Simulation summary

1. Sr2ZrRuO6 in #123: PBEsol (remark: not the ground state; doubtful) volume 13.0 Å³ per atom
2. Ge2V2Te5 in #164: LDA density of states within about 0.2 eV of the Fermi level 0.899 states/eV per atom, spin polarisation near the Fermi level 95.80 %, largest spin moment on one atom 1.992 μB
3. AgInCr2O8 in #82, (001) plane strained biaxially by -0.8%: optB88-vdW (remark: doubtful) theoretical band gap 0.30 eV
4. Ag3Cu3Sn2 in #6: PBEsol density of states within about 0.2 eV of the Fermi level 0.283 states/eV per atom
5. YAlN2 in #12: PBE theoretical band gap 1.96 eV
6. Y6ScAlN8 in #12: SevenNet-l3i5 (machine-learned potential) bulk modulus 163 GPa
7. Hf2Ti2S4TeSe3, nanosheet, uniaxially strained by -1.5% along a shortest lattice vector: r2SCAN (remark: doubtful) ionization potential 5.55 eV
8. NiCoSeTe, nanosheet: PBE (remark: doubtful) density of states within about 0.2 eV of the Fermi level 0.925 states/eV per atom